Calculated properties

We ran r2SCAN+rVV10 with HSE06 band edges on K on the Ba site in BaCaP<sub>2</sub>Zn (space group Cmc2<sub>1</sub>, orthorhombic) (optimal growth conditions for forming the defect) and found that its midgap formation energy is 0.08 eV. When Si on the Ga site in Ga<sub>2</sub>GeN<sub>4</sub>Zn (space group I-42m, tetragonal) (host decomposition products as atomic reservoirs) is calculated with r2SCAN with HSE06 band edges, the defect formation energy of the +1 charge state for E<sub>F</sub> at the valence band edge is -1.44 eV and the defect formation energy of the 0 charge state for E<sub>F</sub> at the valence band edge is 1.53 eV. We ran HSE06 on the (001) facet of CaO<sub>6</sub>PdPt<sub>2</sub> (space group Cmmm, orthorhombic) (top layer half a plane of Pt<sub>2</sub>O<sub>2</sub>, then CaPdO<sub>4</sub>, from the bulk band edges) and found that its electron affinity is 4.46 eV. We ran r2SCAN with HSE06 band edges on Al on the Zn site in N<sub>2</sub>WZn (space group P6<sub>3</sub>/mmc, hexagonal) (host decomposition products as atomic reservoirs) (remark: further charges may be stable) and found that its defect formation energy of the +1 charge state for E<sub>F</sub> at the valence band edge is 0.41 eV and its defect formation energy of the 0 charge state for E<sub>F</sub> at the valence band edge is 1.36 eV. We ran HSE06 on the Si–Ti complex (Si<sub>Hf</sub>–Ti<sub>Hf</sub>) in hafnon (HfO<sub>4</sub>Si) and found that its complex binding energy for E<sub>F</sub> = E<sub>v</sub> + E<sub>g</sub>/2 (> 0 is attractive) is 0.29 eV and its complex binding energy for neutral defects (> 0 is attractive) is 0.29 eV. When the H interstitial in Cu<sub>2</sub>InO<sub>4</sub>Sc (space group P-3m1, trigonal) (optimal growth conditions for forming the defect) is calculated with r2SCAN with HSE06 band edges, the midgap formation energy is 1.61 eV. When the (20-1) facet of La<sub>2</sub>O<sub>12</sub>S<sub>3</sub> (space group C2/c, monoclinic) (top layer half a plane of O, then O, La, O, O, S, O, SO<sub>2</sub>, O, S, O, O, La, O, 2 O and O) is calculated with r2SCAN, the surface energy σ is 0.46 J/m2. When the (100) facet of B<sub>2</sub>H<sub>13</sub>MgN<sub>3</sub> (space group P2<sub>1</sub>/c, monoclinic) (top layer half a plane of H, then half a plane of H, N, half a plane of H and B) is calculated with r2SCAN+rVV10, the E<sub>cleav</sub> is 22.1 meV/Å^2 and the average surface stress (f<sub>xx</sub> + f<sub>yy</sub>)/2 (positive in tension) is -0.1 N/m.